Computed values

Calculations on La2In3Si in Pmm2 with r²SCAN yield an unscreened Drude ħω_p of 3.04 eV, a lowest bare plasma energy over all polarisations of 2.68 eV, a lowest plasmon excitation energy of 12.25 eV, a −ε′/ε″ (633 nm) of 0.14, an opaque-surface solar absorptance α_sol of 47 % and a luminous transmittance of a 10 nm thick film of 31 %.
Calculations on GaZn3Mg2 in #8 with r²SCAN yield an unscreened Drude ħω_p of 7.32 eV, a lowest bare plasma energy over all polarisations of 7.07 eV, a lowest plasmon excitation energy of 12.64 eV, a −ε′/ε″ (633 nm) of 0.14, an opaque-surface solar absorptance α_sol of 26 % and a luminous transmittance of a 10 nm thick film of 9 %.
With r²SCAN, we obtain for Ga3Mg2Sc in #123 an unscreened Drude ħω_p of 6.14 eV, a lowest bare plasma energy over all polarisations of 5.41 eV, a lowest plasmon excitation energy of 13.71 eV, a −ε′/ε″ (633 nm) of 0.50, an opaque-surface solar absorptance α_sol of 28 % and a luminous transmittance of a 10 nm thick film of 17 %.
Calculations on AlAgBa in #12 with r²SCAN yield an unscreened Drude ħω_p of 2.94 eV, a lowest bare plasma energy over all polarisations of 2.33 eV, a lowest plasmon excitation energy of 8.90 eV, a −ε′/ε″ (633 nm) of 0.07, an opaque-surface solar absorptance α_sol of 47 % and a luminous transmittance of a 10 nm thick film of 31 %.
With r²SCAN, we obtain for RhV2Ta in #40 an unscreened Drude ħω_p of 3.56 eV, a lowest bare plasma energy over all polarisations of 3.49 eV, a lowest plasmon excitation energy of 10.79 eV, a −ε′/ε″ (633 nm) of 0.23, an opaque-surface solar absorptance α_sol of 33 % and a luminous transmittance of a 10 nm thick film of 11 %.
With r²SCAN+rVV10, we obtain for AgSbTe in #12 an unscreened Drude ħω_p of 4.41 eV, a lowest bare plasma energy over all polarisations of 2.81 eV, a lowest plasmon excitation energy of 15.43 eV, a −ε′/ε″ (633 nm) of 0.07, an opaque-surface solar absorptance α_sol of 39 % and a luminous transmittance of a 10 nm thick film of 17 %.
Calculations on NiMnV6 in #200 with r²SCAN yield an unscreened Drude ħω_p of 3.67 eV, a lowest plasmon excitation energy of 11.62 eV, a −ε′/ε″ (633 nm) of 0.32, an opaque-surface solar absorptance α_sol of 33 %, a luminous transmittance of a 10 nm thick film of 14 % and a mean ε2 over 800–2500 nm (interband only, no Drude term) of 68.
With r²SCAN, we obtain for Co2Mn in #227 an unscreened Drude ħω_p of 6.23 eV, a lowest plasmon excitation energy of 8.70 eV, a −ε′/ε″ (633 nm) of 0.13, an opaque-surface solar absorptance α_sol of 36 %, a luminous transmittance of a 10 nm thick film of 20 % and a mean ε2 over 800–2500 nm (interband only, no Drude term) of 22.